DFT results

- GePb3S4 (space group Pm): an optimally tuned hybrid (PBE-based, with a spin-orbit correction) calculated excess of the least direct gap over the band gap, by the optimally tuned hybrid 0.23 eV